orthorhombic (Pca2_1) Hf0.5Zr0.5O2(001) ferroelectric capacitor with Ti-terminated TiN(111) electrodes at zero bias, 8 cation planes thick, ordered alloy, rock-salt TiN strained to fit the film, abrupt single-domain model, polarization counted from cubic fluorite, with Hf in place of all the outermost cations at its top interface, polarized toward the top interface, planes counted from the interface that the polarization points away from; r²SCAN+rVV10 (remark: not checked against measurements); layer-resolved density of states at EF for cation layer 7: 0.017 per eV per cation; layer-resolved density of states at EF for cation layer 8: 0.25 per eV per cation